Computed values

When LaTeF [P-6m2, no. 187] is calculated with LDA, the hole mass (harmonic mean over directions) is 0.284 m_e, the shear modulus (Hill average) is 44.30 GPa, the Young's modulus (Hill average) is 112.9 GPa, the elastic constant C11 is 151.1 GPa and the elastic constant C12 is 72.92 GPa.
We ran MS0 on Mg₂Zn₂Se₃Te [Cm, no. 8] and found that its hole mass (harmonic mean over directions) is 0.406 m_e.
We ran r2SCAN+rVV10 on CaMgK₂I₆ [Pm, no. 6] and found that its hole mass (harmonic mean over directions) is 1.213 m_e.
We ran HSE on BaCoSiO₆ [P312, no. 149] (remark: not the ground state) and found that its hole mass (harmonic mean over directions) is 1.392 m_e, its shear modulus (Hill average) is 41.15 GPa, its Young's modulus (Hill average) is 110.4 GPa, its elastic constant C11 is 207.4 GPa, its elastic constant C12 is 124.7 GPa and its elastic constant C13 is 61.54 GPa.
When ordered Cs₀.₄Li₀.₆At [C2/m, no. 12] is calculated with GGA-PBEsol, the hole mass (harmonic mean over directions) is 0.651 m_e, the shear modulus (Hill average) is 5.26 GPa, the Young's modulus (Hill average) is 13.64 GPa, the Poisson's ratio (Hill average) is 0.296 and the longitudinal speed of sound in a polycrystal is 1.814 km/s.
We ran r²SCAN on CsKH₂Cl₄ [I422, no. 97] (remark: doubtful) and found that its hole mass (harmonic mean over directions) is 1.461 m_e.
We ran optB88-vdW on CaInSiH [P3m1, no. 156] and found that its hole mass (harmonic mean over directions) is 0.775 m_e.
When BeCu2Br4 [I-42m] is calculated with GGA-PBEsol, the hole mass (harmonic mean over directions) is 1.038 m_e, the shear modulus (Hill average) is 13.49 GPa, the Young's modulus (Hill average) is 35.13 GPa, the elastic constant C11 is 40.10 GPa and the elastic constant C12 is 18.85 GPa.
When CsKS [P4₂/mmc, no. 131] is calculated with mBJ, the hole mass (harmonic mean over directions) is 2.646 m_e.
When Mg₂HgZn₃S₆ [P3m1, no. 156] is calculated with GGA-PBEsol, the hole mass (harmonic mean over directions) is 0.503 m_e, the shear modulus (Hill average) is 22.98 GPa, the Young's modulus (Hill average) is 61.83 GPa, the elastic constant C11 is 102.7 GPa and the elastic constant C12 is 49.40 GPa.
When CdCoSnSe₄ [I-4, no. 82] is calculated with HSE (remark: not the ground state), the hole mass (harmonic mean over directions) is 0.354 m_e and the largest spin moment on one atom is 2.599 μB.
When Zn₈S₆TeSe [Pm, no. 6] is calculated with r2SCAN+D3(BJ)-ATM, the hole mass (harmonic mean over directions) is 0.457 m_e.